r2SCAN+rVV10 shifted to the HSE06 gap gives Rb3Re2OBr10 [I4/mmm] an absorption coefficient at 589 nm from direct transitions of 4.3 per μm and a η_max of an ideal 0.5 μm thick solar cell (direct transitions only) of 20.5 %.
r2SCAN shifted to the HSE06 gap predicts that intermetallic K5GaSn2 [P2_1/m] has a refractive index at 589 nm of 2.30.
r2SCAN gives intermetallic Fe2TaGa [Fm-3m] (remark: The state that began with all its spins parallel has lost its moments, and lies 14 meV per spin above this order in r2SCAN, which is far less than parallel spins do in the model. So its spins don't follow the model, and none of these values can be relied on) a Néel temperature of 509 K, a mean-field estimate of the ordering temperature of 809 K, a magnon bandwidth of 710 meV and a maximum magnon velocity of 120 km/s.
r2SCAN predicts that amorphous bismuth lead tantalum oxide (Bi0.53Pb0.33Ta0.14O1.475) (remark: a learned potential made the glass) has an ε_s of 25.143.
r2SCAN+rVV10 with HSE06 band edges predicts that the NbP (001)/Sr2Ta2O7 (010) contact (remark: this method failed a lab check: a barrier's change between two metals on one substrate) has an electron injection barrier of 1.38 eV and a hole injection barrier of 2.98 eV.
HSE06 + SOC predicts that InGaN (In content 31.25%)/InGaN (In content 18.75%), pseudomorphic on In0.3125Ga0.6875N(0001) (remark: this method failed a lab check: barrier for holes) has a valence band lineup (In0.3125Ga0.6875N measured from In0.1875Ga0.8125N) of 0.049 eV.
r2SCAN gives SrAlRuO6 [P312] a per-axis rms displacement of Sr atoms from equilibrium at 0 K of 0.045 Å, a per-axis rms displacement of Al atoms from equilibrium at 0 K of 0.048 Å, a per-axis rms displacement of Ru atoms from equilibrium at 0 K of 0.034 Å and a per-axis rms displacement of O atoms from equilibrium at 0 K of 0.059 Å.
r2SCAN+rVV10 gives S2Te [C2] an rms displacement of Te along the a axis at 298 K of 0.159 Å, a root-mean-square displacement of tellurium atoms along b at 298 K of 0.131 Å, an rms displacement of Te along c at 298 K of 0.109 Å, an rms displacement of S along the a axis at 298 K of 0.163 Å, a root-mean-square displacement of sulfur atoms along b at 298 K of 0.151 Å and an rms displacement of S along c at 298 K of 0.111 Å.
r2SCAN predicts that the 197Au Mössbauer parameters of intermetallic SrAgAu2Al [I-4m2] has a Mössbauer quadrupole splitting of gold of -2.07 mm/s, a principal EFG component V_zz at the Au site of -18.9 ×10²¹ V/m² and a gold electric field gradient (EFG) asymmetry parameter of 0.45.
HSE06 + SOC gives As2BK3 [C2/c] a relaxation-time-normalized electrical conductivity of the undoped crystal along its most conductive axis at 900 K of 3.3e-05 ×10¹⁸ per Ω m s, an undoped σ/τ along the second-best conducting axis at 900 K of 1.9e-05 ×10¹⁸ per Ω m s and a σ_3/τ (undoped, 900 K) of 1.1e-05 ×10¹⁸ per Ω m s.
r2SCAN with HSE06 band edges predicts that W on As's site in Ba3(AsO4)2 [R-3m] has a free-to-bound emission linewidth at 300 K (hole capture in charge state 0) of 0.82 eV.
HSE06 + SOC gives electrons in Rb2P3 [Fmmm] a thermopower at 900 K for a doping level of 1e+18 cm⁻³ of -683 μV/K, a thermopower at 900 K for a doping level of 1e+19 cm⁻³ of -487 μV/K, a thermopower at 900 K for a doping level of 1e+20 cm⁻³ of -297 μV/K and a thermopower at 900 K for a doping level of 1e+21 cm⁻³ of -140 μV/K.
r2SCAN predicts that intermetallic YPdPtIn [P-6m2] has a principal EFG component V_zz at the Pt site of -7.56 ×10²¹ V/m² and a platinum electric field gradient (EFG) asymmetry parameter of 0.00.
r2SCAN+U shifted to the HSE06 gap gives Ra2DyCu2CoO7 [Pmmm] a refractive index extrapolated to infinite wavelength of 2.46, a high-frequency dielectric constant of 6.08, a refractive index at 589 nm of 3.01, a birefringence Δn at long wavelengths of 0.429, a birefringence at 589 nm of 0.948 and an energy at which direct absorption first reaches 1 per micrometre of 2.28 eV.
r2SCAN with HSE06 band edges gives a W_Nb center in cation-ordered rock-salt Li3NbO4 a zero-phonon line (ZPL) for hole capture at q = 0 of 4.54 eV, a relaxation energy for hole capture in charge state 0 of 1.11 eV, a mean phonon energy ħω for hole capture at q = 0 of 79 meV, a lower-bound Huang-Rhys factor for capture of a hole by the defect with charge 0 of 14.1, a classical barrier for nonradiative hole capture in charge state 0 of 2.65 eV and a photoluminescence peak energy for radiative recombination of a valence-band hole with the defect in charge state 0 of 3.43 eV.
r2SCAN+U gives Cr2O12S3 [R-3] (at 600 K) a phononic part of the thermal conductivity for heat flow along the crystallographic a axis of 1.8 W m-1 K-1, a κ_ph ∥ b of 1.8 W m-1 K-1 and a lattice part of the thermal conductivity along c of 1.9 W m-1 K-1.